| Compound | Symmetry | Theory | Average volume per atom [Å³ per atom] |
|---|---|---|---|
| HfZrW2Ge2 | #107 | r²SCAN+SOC | 17.6 |
| Mg6CuZn | #139 | PET-OMat-S (machine-learned potential) | 19.7 |